{"formula": "BiCrO6Te", "sg": "#163", "case": "300 K", "xc": "r2SCAN+U", "size of cubic forces relative to harmonic forces in per cent for classical thermal motion": 13, "percentage share of four-phonon interactions in the scattering of heat-conducting phonons": 8, "coherences' conductivity κ_C as a percentage of total lattice thermal conductivity": 6}
{"formula": "CuO6PdTe", "sg": "#15", "case": "300 K", "xc": "r2SCAN", "size of cubic forces relative to harmonic forces in per cent for classical thermal motion": 13, "percentage share of four-phonon interactions in the scattering of heat-conducting phonons": 12, "coherences' conductivity κ_C as a percentage of total lattice thermal conductivity": 3}
{"formula": "Ba2SeS", "sg": "Pmmn", "case": "at 600 K", "xc": "r2SCAN+rVV10", "size of cubic forces relative to harmonic forces in per cent for classical thermal motion": 28, "percentage share of four-phonon interactions in the scattering of heat-conducting phonons": 14, "coherences' conductivity κ_C as a percentage of total lattice thermal conductivity": 7}
{"formula": "ZnIr2Te4", "sg": "Fd-3m", "case": "at 300 K", "xc": "r2SCAN+rVV10", "size of cubic forces relative to harmonic forces in per cent for classical thermal motion": 15, "percentage share of four-phonon interactions in the scattering of heat-conducting phonons": 5, "coherences' conductivity κ_C as a percentage of total lattice thermal conductivity": 1}